Calculations on a Sn atom occupying a Sb lattice site in K$_{2}$CuSb [Cmcm, no. 63] (site fraction 1/8) with LDA (remark: doubtful: the moment doesn't fit the electron count, so bands are partly filled on this k-mesh) yield a total magnetic moment per cell of 0.508 Bohr magnetons and a max. atomic spin moment m$_{s}$ of 0.228 Bohr magnetons. Calculations on the (10-11) mu-Ta$_{7}$Fe$_{6}$ surface (film thickness 4.2 Å) with r2SCAN yield an average DOS within approximately ±0.2 eV of the Fermi level of 0.988 states/eV per atom, a spin polarisation near the Fermi level of -14.52 % and a max. atomic spin moment m$_{s}$ of 2.905 Bohr magnetons. With PET-OMat-S+D3(BJ) (machine-learned potential), we obtain for a neutral H vacancy in PbFCl-type CaHCl [P4/nmm] (48-atom cell, from the pure elements) a formation energy E$_{f}$ of 1.43 eV. With r2SCAN, we obtain for a neutral Ni-on-Al antisite in Rh$_{2}$NiAl [P4/mmm, no. 123] (32 atoms per supercell) an average displacement of first-nearest-neighbor atoms away from the defect site of 0.002 Å and a maximum change in position of a host atom of 0.025 Å. With r2SCAN, we obtain for a Ga atom occupying an Au lattice site in Hf$_{5}$Co$_{2}$Au [I4/mcm, no. 140] (site fraction 1/4) a substitution energy of 0.28 eV. Calculations on a neutral Mo-on-N antisite (next to 2 Hf and 3 Mo) in HfMoN$_{2}$ [P-6m2, no. 187] (32-site supercell, all Δμ = 0 relative to the elemental phases) with PBEsol yield a formation energy E$_{f}$ of 5.82 eV. With PET-OMat-S (machine-learned potential), we obtain for a Sb atom occupying a S lattice site (site 4 of 4) in VSn$_{3}$S$_{4}$Te$_{4}$ [P3m1, no. 156] (site fraction 1/12) (remark: doubtful: it includes the strain energy of another functional's geometry) a substitution energy of 1.28 eV. Calculations on a neutral O vacancy defect in SrSbAsO$_{6}$ [P312, no. 149] (27 atoms per supercell) with r2SCAN yield a computed largest gap near E$_{F}$ of 2.701 eV and a computed gap between the highest occupied and lowest unoccupied levels of 2.701 eV. Calculations on the (100) surface of CuInSn [P4/nmm] (9.0 Å film) with PBEsol yield a computed electronic band gap of 0.00 eV. With HSE06, we obtain for a (101)-oriented film of YNi$_{2}$Cu$_{4}$ (roughly 8 angstroms thick, using the ordered phase's crystallographic axes, outermost copper atoms replaced by silver) a computed electronic band gap of 0.00 eV. With r2SCAN, we obtain for Zn substituting for Nb in A15 Nb3Al [Pm-3n] (1 in 24) an average DOS within approximately ±0.4 eV of the Fermi level of 0.979 states/eV per atom. Calculations on a neutral vanadium vacancy defect (site 2 of 3) in V$_{3}$Cr$_{3}$Mn$_{2}$ [Pmmm, no. 47] (32 atoms per supercell) with rev-vdW-DF2 yield an average DOS within approximately ±0.4 eV of the Fermi level of 0.811 states/eV per atom. Calculations on CsYCdBr$_{6}$ [P312, no. 149] with vdW-DF-cx (remark: doubtful: it includes the strain energy of another functional's geometry) yield a formation energy per atom of -1.77 eV/atom. With HSEsol, we obtain for the (110) Ta$_{2}$AuAl surface [P4mm, no. 99] (film thickness 6.0 Å) (remark: doubtful) an average DOS within approximately ±0.2 eV of the Fermi level of 0.488 states/eV per atom. With r2SCAN, we obtain for an Au atom occupying a Zn lattice site in ZnPbF$_{6}$ [R-3, no. 148] (site fraction 1/4) a total magnetic moment per cell of 1 Bohr magnetons and a max. atomic spin moment m$_{s}$ of 0.678 Bohr magnetons. Calculations on La3Rh2InGa2 [Amm2] with LDA yield a computed electronic band gap of 0.00 eV.